Compound & System & Functional & Remark & EB(Co 2p3/2) − EB(substrate Co 2p3/2) [eV] \\
\hline
clean Co(0001) & surface Co atom (bonded to 9 Co, and to O of the adsorbate; 0.2 Å above the adsorbate-free surface's top heavy atom) beside intact adsorbed BuOH, surface coverage 1.19 nm⁻² & PBEsol ΔSCF on r2SCAN+rVV10 geometries & its lab check passed, but had no case like this; about the mean of a spin-split line & -0.14 \\